Compound & Space group & System & Theory & Remark & Result \\
\hline
aqueous cleavage of the Si-C bond of Si(OH)3-CH2NH2 (a cluster model of a low-k film, as made or after a plasma) by acid hydrolysis with H3O⁺ & - & 1 M etchant, 3 more waters treated explicitly, associative channel & LC-ωPBE-D3(BJ)/SMD//B3LYP-D4 & this method missed its lab check & Gibbs free energy barrier at 25 °C (largest rise from the reactants or any preceding minimum) 167.0 kJ/mol; log10 of the Eyring rate constant per bond (s⁻¹) at 25 °C and 1 M etchant -16.5 \\
cluster of 5 Mo atoms on a single layer of 1T-HfS$_2$ & - & most stable isomer lying flat on the surface & r2SCAN+rVV10 & the flat form isn't level & min. d(Mo–Mo), intracluster 2.40 Å; d$_{min}$(S_surf) 2.14 Å; overall charge state of the cluster from Bader charge analysis 2.22 e; Hirshfeld-partitioned net spin moment on the supported cluster 0.0 μ_B; E$_{adh}$, frozen free-cluster reference (positive = bound) 9.18 eV \\
amorphous InGaZnO$_4$ & - & O atom (neighbours Ga at 1.91 Å (which has 4 O), Zn at 2.10 Å (4 O), In at 2.17 Å (4 O), Zn at 2.19 Å (4 O); 2.59 Å from the defect) at interstitial H (charge 0; as H on metal; nearest metals Zn at 1.8 Å, Zn at 2.7 Å, Ga at 3.0 Å, Ga at 3.3 Å and Ga at 3.3 Å) & HSE06 on r2SCAN geometries & a learned potential made the glass; this form is never the stable one in HSE06 & s-channel spin population in the atom's projector augmented-wave sphere 0.004 electrons; atomic p spin population (PAW sphere) 0.052 electrons \\
reaction Al(Me-amd)(CH3)* → Al(Me-amd)* + CH3* on Al-terminated θ-CuAl2(001) precovered with 8.2 N per nm² & - & 1.46 nm² cell, Me-amd: N,N'-dimethylacetamidinate & RPBE//rev-vdW-DF2 & the surface itself rearranges; the saddle has no imaginary mode on a rigid slab; the search may have missed a lower arrangement of the layer; may include a further rebuilding of the surface & barrier height from the adsorbed reactant to the transition state 1.54 eV; activation barrier for the back reaction starting from separately adsorbed products 1.64 eV \\
atomic H adsorbed on Al/Ni-terminated NiAl(110) precovered with 3.7 (Cp) per nm² & - & in-plane cell area 1.64 nm² & optB88-vdW//rev-vdW-DF2 & the same calculation in rev-vdW-DF2 missed its lab check on clean surfaces; the clean surface's cell may differ in width & change in adsorbate binding energy from the clean surface (positive = weakened, negative = strengthened) 0.03 eV \\
dissociative electron ionisation of an isolated ReO$_2$F$_2$ molecule giving neutral ReO$_2$F, F⁺ and 2 outgoing electrons & - & - & B2GP-PLYP-D3(BJ)//ωB97X-D3(BJ) & not checked against measurements & thermodynamic threshold energy at 0 K 21.53 eV \\
the fourth transition state in the aqueous cleavage of the Si-N bond of Si(CH3)(NH2)2-NHSiH3 (a cluster model of SiCN) by HF & - & 3 further explicit waters, etchant at 1 mol/L, associative path; at this point: Si-F forms & B3LYP-D4/C-PCM & - & Si(central)–N(leaving) bond length 1.755 Å; imaginary frequency magnitude 123 1/cm; r(Si–F, forming) 2.375 Å; entering group–reaction centre–leaving group angle 173 degrees \\
dissociative ionization of gaseous ZrH by electron impact to give Zr + H⁺ + 2 e⁻ & - & - & B2GP-PLYP-D3(BJ)//ωB97X-D3(BJ) & not checked against measurements; a ground state's spin is unsure; an atom's spin-orbit lowering may be too small & thermodynamic threshold energy at 0 K 15.96 eV \\
amorphous TiO$_2$ with 4.1 OH/nm² & - & H2O adsorbed on a full inhibitor layer of butylphosphonic acid (bound by BuPO3H2 + OH* → PC4H10O3* + H2O; 3.4 per nm²), 1.46 nm² supercell, gas pressure 10 Pa & transition-state theory on HSE06-D3(BJ)//r2SCAN+rVV10 & r2SCAN+rVV10 missed its lab check on layers' densities and losses; one patch of a glass that a learned potential made & log10(θ) at adsorption-desorption equilibrium for the intact molecule, 250 °C, reactions ignored -6.4 \\
P substituting for S in freestanding pentagonal-structured monolayer PdS$_2$ & - & - & rev-vdW-DF2 & not checked against measurements & formation energy when neutral (from black P and α-S) 0.56 eV \\
single gas-phase pair of neutral Sr and Tl atoms & - & most stable electronic state found, E = 0 for the dissociated atoms & scalar-relativistic PBE0 & not checked against measurements; lacks spin-orbit coupling, which matters here & interatomic potential energy U(r) at r = 3 Å -0.321 eV \\
(101) surface of α-cristobalite SiO$_2$ with a single-silanol density of 4.9 nm⁻² & - & Mg atom (in H2MgN; bonded to N, and to 2 O of the surface) of the adsorbed product of the step O-Mg(C5H5)* + NH3 → O-Mg(NH2)* + CpH (earlier: MgCp2 binds at O-H and loses Cp as CpH), adsorbate coverage of 0.61 per nm² & HSE06 ΔSCF on r2SCAN+rVV10 geometries & not checked against measurements; the product may have lower forms & core-level Mg 2p3/2 binding-energy shift (relative to Mg bonded to 10 C in gaseous MgCp2) -0.16 eV \\
a shorted capacitor of wurtzite Al0.67Sc0.33N (0001) between V-ended VN(111) electrodes & - & 8 cation planes thick, ordered alloy with zigzag chains of the rarer cation, rock-salt VN strained to fit the film, abrupt single-domain model & PBEsol with a finer k-mesh on r2SCAN+rVV10 geometries & the same calculation in r2SCAN+rVV10 missed its lab check; an electrode reconstructed; includes any change in the interface's bonding & electron barrier change ΔΦ$_n$ upon polarization switching (away from the electrode minus toward it) -0.70 eV \\
the aqueous oxidation of the Si-Si bond of SiH(OH)-Si on an edge of a ten-atom cage cut from silicon and capped with H, as on a (100) face (a cluster model of silicon) by HO2⁻ & - & 3 further explicit waters, etchant at 1 mol/L, multistep oxidation & LC-ωPBE-D3(BJ)/SMD//B3LYP-D4 & this method missed its lab check; the change with temperature is unreliable & log10 of the Eyring rate constant per bond (s⁻¹) at 80 °C and 1 M etchant 5.7 \\
decomposition of chemisorbed or physisorbed Ti(NH$_3$)Cl$_4$ to surface-bound Ti(NH$_3$)Cl$_3$ and Cl on N/Ti-terminated TiN(100) & - & - & RPBE//rev-vdW-DF2 & - & barrier height from the adsorbed reactant to the transition state 0.91 eV \\
TiO$_2$ in the anatase structure with Ti-site substitution of 4 Ce per 8 f.u. & - & single stress-free SQS cell, P21, axes as in undistorted anatase, a ≤ b, mechanically clamped monodomain at 0 K & r2SCAN+rVV10 with PBEsol's Born charges and ε∞ & this method missed its lab check; the anatase cell is probably only metastable; the anatase cell is partly reconstructed; functionals disagree on how polar it is & lowest principal value of the static dielectric constant κ 20.7; middle principal value of the diagonalised static permittivity tensor 23.3; largest principal zero-frequency dielectric constant 34.6 \\
unsupported (001) nanosheet comprising 6 cationic layers of t-HfO$_2$ (P42/nmc) & - & reference cell for hkl: 3.6 × 3.6 × 5.2 Å, adsorbate loading per face: 3 H$_2$O per 25 Å² & r2SCAN+rVV10 & not checked against measurements; the film left that phase as it relaxed, and what it became depends on the search; some molecules are loosely bound and turn easily; sensitive to the arrangement of H & eff. coordination no., cation layer 1 from the higher-vacuum-level side 6.7; eff. coordination no., cation layer 2 from the higher-vacuum-level side 6.7; eff. coordination no., cation layer 3 from the higher-vacuum-level side 6.7; eff. coordination no., cation layer 4 from the higher-vacuum-level side 6.7; eff. coordination no., cation layer 5 from the higher-vacuum-level side 6.7; eff. coordination no., cation layer 6 from the higher-vacuum-level side 6.7 \\
Ru(10$\bar{1}$0) with subsurface interstitial N & - & 1.4 N atoms/nm², lowest-energy site within 2.15 Å below the surface & rev-vdW-DF2 & this method missed its lab check on pure metals & E$_{abs}$(N) vs. NH$_3$(g) − 3/2 H$_2$(g) (exothermic if < 0) 1.67 eV; energy with respect to surface-adsorbed N 1.58 eV \\
C & Fd$\bar{3}$m & Zn$_{\mathrm{i}}$, electrically neutral, 1x10^20 defects/cc & PBEsol (partly with r2SCAN force constants) + T-matrix and Boltzmann transport & the same calculation in r2SCAN missed its lab check; from a small supercell, whose images affect the defect strongly & ⟨τ$_{ph}$-def⁻¹⟩ at 4 THz 3.5 ns⁻¹; ⟨τ$_{ph}$-def⁻¹⟩ at 6 THz 110 ns⁻¹; ⟨τ$_{ph}$-def⁻¹⟩ at 8 THz 410 ns⁻¹; ⟨τ$_{ph}$-def⁻¹⟩ at 12 THz 200 ns⁻¹; ⟨τ$_{ph}$-def⁻¹⟩ at 16 THz 190 ns⁻¹; ⟨τ$_{ph}$-def⁻¹⟩ at 24 THz 150 ns⁻¹ \\
single gas-phase pair of neutral Ir and Hg atoms & - & energies in the center-of-mass system, collision at zero impact parameter, lowest state found & scalar-relativistic CCSD(T) & not checked against measurements & r$_{min}$ at 300 eV 1.035 Å \\
NiSi & Pnma & MnP prototype, b < a < c setting, pure shear stress on (001) along [010], other strains free to relax & r2SCAN & - & strain perpendicular to the slip plane at a shear strain of 10.9% 3.4 %; strain perpendicular to the slip plane at a shear strain of 11.4% 4.0 %; strain perpendicular to the slip plane at a shear strain of 12.2% 5.0 %; strain perpendicular to the slip plane at a shear strain of 14% 6.0 % \\
diamond-cubic Ge & Fd$\bar{3}$m & Va$_{\mathrm{Ge}}$-B$_{\mathrm{Ge}}$ associate, at the measured lattice, charge 0, spin 1/2, about Cs symmetry, nucleus: Ge with 4 Ge at 2.44 to 2.47 Å, 4.11 Å from the atom with the most spin, mean of 2 alike & r2SCAN on HSE06 geometries & sensitive to the k-mesh & Voronoi spin population of the atom 0.037 electrons \\
[Ta(H$_3$SiO$_4$)(OH)$_4$(H$_2$O)] dissolved in water & - & distorted octahedral, singlet, ligand bound by 1 O, protonated at O ×3; ligand, in any protonation state: silicate & ωB97M-V/SMD//B3LYP-D4 with no outer waters & - & Wiberg bond order between tantalum and the coordinating oxygen of the ligand 0.74; WBI_min(Ta–OH) 0.73; maximum tantalum–hydroxide bond order (Wiberg) 0.95; Wiberg bond index between tantalum and the aqua ligand 0.27 \\
Al(Me-amd)I2 on the Al/Ir-terminated IrAl(110) surface & - & Me-amd: N,N'-dimethylacetamidinate & detailed balance with unit sticking on optB88-vdW//rev-vdW-DF2 & the same calculation in rev-vdW-DF2 missed its lab check on binding energies; an adsorbate has partly split; some starts fell apart, so it may be short-lived & log10(k$_{des}$/s⁻¹) at 200 °C -5.5; log10(k$_{des}$/s⁻¹) at 300 °C -0.9; log10(k$_{des}$/s⁻¹) at 400 °C 2.4 \\